Task: estimate the r2SCAN meta-GGA result for La2IrZn3Ge4 in P-4m2.
Answer: hyperbolic spectral bandwidth Δ(ħω) 0.00 eV and mean imaginary part of the interband dielectric function from 800 to 2500 nm 41

Task: estimate the r2SCAN meta-GGA result for In₇PdBa₂ in P-4m2.
Answer: hyperbolic spectral bandwidth Δ(ħω) 0.00 eV and mean imaginary part of the interband dielectric function from 800 to 2500 nm 32

Task: estimate the r2SCAN meta-GGA result for Sr2Rh4GaGe3 in P-4m2.
Answer: hyperbolic spectral bandwidth Δ(ħω) 0.00 eV and mean imaginary part of the interband dielectric function from 800 to 2500 nm 42

Task: estimate the r2SCAN meta-GGA result for Y5RuPd2 in Pbam.
Answer: hyperbolic spectral bandwidth Δ(ħω) 0.00 eV and mean imaginary part of the interband dielectric function from 800 to 2500 nm 37

Q: What does r2SCAN meta-GGA give for Ti₄SiN₂S in P-6m2?
A: The hyperbolic spectral bandwidth Δ(ħω) is 0.00 eV and the mean imaginary part of the interband dielectric function from 800 to 2500 nm is 37.

Task: estimate the r2SCAN meta-GGA result for Ca2Rh3Ir in P63/mmc.
Answer: hyperbolic spectral bandwidth Δ(ħω) 0.00 eV and mean imaginary part of the interband dielectric function from 800 to 2500 nm 43

Q: What does r2SCAN meta-GGA give for Sn₃Cu₂ in P6₃/mmc?
A: The hyperbolic spectral bandwidth Δ(ħω) is 0.00 eV and the mean imaginary part of the interband dielectric function from 800 to 2500 nm is 64.

Task: estimate the r2SCAN meta-GGA result for Mg2Pt2Ge in C2/c.
Answer: hyperbolic spectral bandwidth Δ(ħω) 0.00 eV and mean imaginary part of the interband dielectric function from 800 to 2500 nm 24

Q: What does r2SCAN meta-GGA give for Sn₂In₃Mg₄ in P-1?
A: The hyperbolic spectral bandwidth Δ(ħω) is 0.00 eV and the mean imaginary part of the interband dielectric function from 800 to 2500 nm is 74.

Q: What does r2SCAN meta-GGA give for Sn₄Pt₃MgBa₂ in P-4m2?
A: The hyperbolic spectral bandwidth Δ(ħω) is 0.00 eV and the mean imaginary part of the interband dielectric function from 800 to 2500 nm is 26.

Q: What does r2SCAN+rVV10 give for Pd₂Sr₂Sb₃ in Cmcm?
A: The hyperbolic spectral bandwidth Δ(ħω) is 0.00 eV and the mean imaginary part of the interband dielectric function from 800 to 2500 nm is 25.

Q: What does r2SCAN meta-GGA give for Ga₈Ni₄Ca in I4/mmm?
A: The hyperbolic spectral bandwidth Δ(ħω) is 0.00 eV and the mean imaginary part of the interband dielectric function from 800 to 2500 nm is 42.

Q: What does r2SCAN meta-GGA give for Nb5Si2P in I4/mcm?
A: The hyperbolic spectral bandwidth Δ(ħω) is 0.00 eV and the mean imaginary part of the interband dielectric function from 800 to 2500 nm is 43.

Task: estimate the r2SCAN meta-GGA result for Ir₃BaGe₂ in P6/mmm.
Answer: hyperbolic spectral bandwidth Δ(ħω) 0.00 eV and mean imaginary part of the interband dielectric function from 800 to 2500 nm 35

Task: estimate the r2SCAN meta-GGA result for GaCu₁₈ in R-3.
Answer: hyperbolic spectral bandwidth Δ(ħω) 0.00 eV and mean imaginary part of the interband dielectric function from 800 to 2500 nm 11

Q: What does r2SCAN meta-GGA give for Zn₈Au₃Ba₃ in C2/m?
A: The hyperbolic spectral bandwidth Δ(ħω) is 0.00 eV and the mean imaginary part of the interband dielectric function from 800 to 2500 nm is 48.

Task: estimate the r2SCAN meta-GGA result for Sr2CaPt2 in Immm.
Answer: hyperbolic spectral bandwidth Δ(ħω) 0.00 eV and mean imaginary part of the interband dielectric function from 800 to 2500 nm 22

Q: What does r2SCAN meta-GGA give for Ga₂In in I4/mmm?
A: The hyperbolic spectral bandwidth Δ(ħω) is 0.00 eV and the mean imaginary part of the interband dielectric function from 800 to 2500 nm is 53.

Q: What does r2SCAN meta-GGA give for Ni₂Ca₃Si₃ in Cmcm?
A: The hyperbolic spectral bandwidth Δ(ħω) is 0.00 eV and the mean imaginary part of the interband dielectric function from 800 to 2500 nm is 22.

Q: What does r2SCAN meta-GGA give for Nb₄KO₅F in P4/mmm?
A: The hyperbolic spectral bandwidth Δ(ħω) is 0.36 eV and the mean imaginary part of the interband dielectric function from 800 to 2500 nm is 4.1.

Task: estimate the r2SCAN meta-GGA result for AuPd₂La₃ in R-3c.
Answer: hyperbolic spectral bandwidth Δ(ħω) 0.00 eV and mean imaginary part of the interband dielectric function from 800 to 2500 nm 35

Task: estimate the r2SCAN meta-GGA result for Pb₃InY₂ in Cmmm.
Answer: hyperbolic spectral bandwidth Δ(ħω) 0.00 eV and mean imaginary part of the interband dielectric function from 800 to 2500 nm 51

Q: What does r2SCAN meta-GGA give for In₆Mg₇ in R-3m?
A: The hyperbolic spectral bandwidth Δ(ħω) is 0.00 eV and the mean imaginary part of the interband dielectric function from 800 to 2500 nm is 76.

Task: estimate the r2SCAN meta-GGA result for CaNiGe2 in Immm.
Answer: hyperbolic spectral bandwidth Δ(ħω) 0.00 eV and mean imaginary part of the interband dielectric function from 800 to 2500 nm 33

Task: estimate the r2SCAN meta-GGA result for In₃Au₃Ba in Pmmn.
Answer: hyperbolic spectral bandwidth Δ(ħω) 0.00 eV and mean imaginary part of the interband dielectric function from 800 to 2500 nm 47

Q: What does r2SCAN meta-GGA give for Zn₄Cu₈Sc in I4/mmm?
A: The hyperbolic spectral bandwidth Δ(ħω) is 0.00 eV and the mean imaginary part of the interband dielectric function from 800 to 2500 nm is 54.

Task: estimate the r2SCAN meta-GGA result for Nb5Rh6Cu in Immm.
Answer: hyperbolic spectral bandwidth Δ(ħω) 0.00 eV and mean imaginary part of the interband dielectric function from 800 to 2500 nm 64

Q: What does r2SCAN meta-GGA give for Zn₈Pt₄Ca in I4/mmm?
A: The hyperbolic spectral bandwidth Δ(ħω) is 0.00 eV and the mean imaginary part of the interband dielectric function from 800 to 2500 nm is 37.

Task: estimate the r2SCAN meta-GGA result for Al₃Ni₂Lu in P6/mmm.
Answer: hyperbolic spectral bandwidth Δ(ħω) 0.00 eV and mean imaginary part of the interband dielectric function from 800 to 2500 nm 39

Q: What does r2SCAN meta-GGA give for Sc2Zn2In in P4/mbm?
A: The hyperbolic spectral bandwidth Δ(ħω) is 0.00 eV and the mean imaginary part of the interband dielectric function from 800 to 2500 nm is 30.

Task: estimate the r2SCAN meta-GGA result for AgZn6Al5 in C2/m.
Answer: hyperbolic spectral bandwidth Δ(ħω) 0.00 eV and mean imaginary part of the interband dielectric function from 800 to 2500 nm 83

Task: estimate the r2SCAN meta-GGA result for Ga₃Pt₄Ba₂Sb in P-4m2.
Answer: hyperbolic spectral bandwidth Δ(ħω) 0.00 eV and mean imaginary part of the interband dielectric function from 800 to 2500 nm 35